Calculated properties

We ran DFT (r2SCAN) on rhombohedral BaLaNO (space group R3m) and found that its hole mass (harmonic mean over directions) is 1.137 m_e.
We ran DFT-PBEsol on rhombohedral Zr2FeAl3 (space group R-3m) (tetrahedral magnetic structure) and found that its density of states within about 0.4 eV of the Fermi level is 0.980 states/eV per atom, its largest spin moment on one atom is 1.566 μB and its energy relative to the parallel start is 20.39 meV per Fe atom.
We ran PET-OMat-S (machine-learned potential) on tetragonal Ni3Sn2Sb (space group P4/mmm) and found that its formation energy is 0.05 eV per atom.
We ran HSE12s on monoclinic Fe2V2O7 (space group C2/c) and found that its largest spin moment on one atom is 3.463 μB.
When trigonal Fe2Ni (space group P-3m1) is calculated with DFT (LDA), the calculated band gap is 0.00 eV.
When spinel CuCr2Se4 (under uniaxial strain of -2.25% in the [111] direction) is calculated with PET-OMat-S (machine-learned potential), the energy relative to the unstrained cell is 2.223 meV/atom and the uniaxial stress, positive in tension is -1.682 GPa.
We ran DFT (r2SCAN) on tetragonal ZrTiFe2Ir2Al2 (space group P-4m2) and found that its volume is 14.0 Å³ per atom.
We ran HLE17 on XeF2 (space group Fm-3m) and found that its calculated band gap is 0.00 eV.